crystal; system; method; remark; result
amorphous InGaZnO4 cooled from the melt at 3 K/ps; "O atom (bonded to 1 In and 3 Zn; 2.85 Å from the defect) at an O vacancy holding two H (charge 0; as two H on metals; the missing O was bonded to 1 In, 1 Ga and 1 Zn; nearest metals Zn at 2.1 Å, In at 2.1 Å, Zn at 2.7 Å, Ga at 3.0 Å and Ga at 3.1 Å)"; r²SCAN; "such values missed their lab check; a learned potential made the glass"; "quadrupole coupling C_Q of ¹⁷O -1.93 MHz; field-gradient asymmetry η 0.50"
baddeleyite-type HfO2; vacancy–silicon defect pair (VO–SiHf), charge 0, on the O site with 3 Hf at 2.04 to 2.14 Å, atom: O with 1 Si at 1.70 Å and 2 Hf at 2.11 to 2.20 Å, 1.7 Å from the defect; r2SCAN ΔSCF; such values missed their lab check; "core-level O 1s binding-energy shift (relative to the same site in the perfect crystal) 0.51 eV; core-level O 1s binding-energy shift (relative to the mean over O's sites in the perfect crystal) 0.27 eV; initial-state part of the O 1s shift (relative to the same site in the perfect crystal) 0.37 eV; final-state (screening) part of the O 1s shift (relative to the same site in the perfect crystal) 0.14 eV"
a-InGaZnO (In:Ga:Zn = 4:2:3); "O atom (bonded to 3 In and 1 Zn; 3.04 Å from the defect) at an O vacancy holding one H (charge -1; as H on metal; the missing O was bonded to 2 In and 1 Ga; nearest metals Ga at 1.7 Å, In at 2.1 Å, Zn at 2.7 Å, In at 3.4 Å and Zn at 3.5 Å)"; LAK on r2SCAN geometries; "such values missed their lab check; a learned potential made the glass; it may ionize in a larger cell; metals trap two of the electrons, and in HSE06 such forms are almost never as stable as charge +1; includes a lasting rearrangement of the glass; the sign means little, as η is near 1"; quadrupole coupling C_Q of ¹⁷O -2.28 MHz
pair of neutral Cu and Se atoms in vacuum; lowest electronic state found, relative to the separate atoms; scalar-relativistic LDA; not checked against measurements; "interaction energy (0.6 Å apart) 858.7 eV; interaction energy (0.7 Å apart) 499.2 eV; interaction energy (0.8 Å apart) 287.5 eV; interaction energy (0.9 Å apart) 164.0 eV; interaction energy (1 Å apart) 96.02 eV; interaction energy (1.1 Å apart) 57.57 eV"
AlN(0001), with NH2 on three in four of the top Al atoms and NH3 on the rest; "surface N atom (bonded to 4 Al; 2.5 Å below the surface's top heavy atom; one of 12 alike)"; r2SCAN ΔSCF on r2SCAN+rVV10 geometries; "its lab check passed, but had no case like this; the slab has an unscreened polarization field"; "core-level N 1s binding energy (from the vacuum level, calibrated to one measured line) 400.50 eV; final-state (screening) part of the N 1s shift (relative to the substrate's own line) 0.13 eV"
bare (110) face of tungsten; "reaction [C5H14NSi]* + Mo(NtBu)2(NMe2)2 → NMe2* + [C5H14NSi]Mo(NtBu)2(NMe2)* (Mo(NtBu)2(NMe2)2 = bis(tert-butylimido)bis(dimethylamido)molybdenum) at a full inhibitor layer of (dimethylamino)trimethylsilane (bound by SiMe3(NMe2) → SiC5H14N* + ½ H2; 2.0 per nm²), 1.48 nm² cell"; r2SCAN+rVV10; -; "reacting Mo-N distance at the transition state (shorter of two) 2.71 Å; reacting Mo-N distance at the transition state (longer of two) 4.07 Å; reacting N-W distance at the transition state 2.30 Å"
amorphous SiO2 network; one CH4 molecule, at one cell's bottleneck, in a ring of 8 Si and 8 O atoms, centred 2.02 Å from the nearest atom of the undisturbed glass, closest contact H to O 2.14 Å; rev-vdW-DF2 on r2SCAN+rVV10 geometries; "not checked against measurements; a learned potential made the glass"; "barrier to permeation (highest point of the easiest path through the glass, relative to the free gas) 1.58 eV; barrier to diffusion (highest point of the easiest path through the glass, relative to the lowest site) 1.87 eV"
Si(110) terminated with 1 ML H (one per top Si atom) and loaded with 4.8 HCl/nm²; 1.25 nm² cell; r2SCAN+rVV10; a rebuilt layer, which a real surface needn't reach; number of broken back bonds in the cell 6